formula  system  method  remark  result
interstitial O in amorphous Ga2O3  at a site where it rests at charge 0 as a peroxide ion, with O bonded to Ga at 1.95 Å, Ga at 1.97 Å, and O bonded to Ga at 1.91 Å, Ga at 2.03 Å, Fermi level at the conduction band minimum, against ½O2  DD-PBE0  a learned potential made the glass; not checked against measurements, and a related check on crystals missed; one site in one model; includes a lasting rearrangement of the glass  formation energy at charge -2 -3.44 eV
gaseous XeF  name: xenon monofluoride  binary-encounter-Bethe (BEB) theory on G0W0 levels//ωB97X-D3(BJ)  not checked against measurements  total electron-impact ionization cross section at 200 eV 4.78 Å²; total electron-impact ionization cross section at 500 eV 2.86 Å²; total electron-impact ionization cross section at 1000 eV 1.75 Å²
silicon (Si)  Zn–Ni defect pair (Zn_Si–Ni_i), charge -1, spin 1/2, about Cs symmetry, nucleus: Si with 1 Ni at 2.32 Å, 3 Si at 2.33 to 2.36 Å and 1 Zn at 2.52 Å, 2.32 Å from the atom with the most spin, mean of 2 alike  DD-PBE0 on HSE06 geometries  -  atomic spin population (Voronoi partitioning) 0.123 electrons
the reaction CH2CCH* → CHCCH* + H* on Ir(100)  -  RPBE//rev-vdW-DF2  -  transition-state energy relative to the adsorbed reactant 1.31 eV